monoclinic ScNa3P2O8 [C2/m, monoclinic]
functional: mTASK
remark: doubtful
average electron effective mass: 3.70 m₀